First-principles data

Q: What does RPBE give for Sn at the Σ19 (116)[1-10] symmetric tilt grain boundary in bcc Mo (one solute atom per 0.61 nm²) (remark: the same calculation in r2SCAN missed its lab check)?
A: The segregation energy at the most stable site, relative to a substitutional site in bulk Mo (negative = favorable segregation) is -1.16 eV.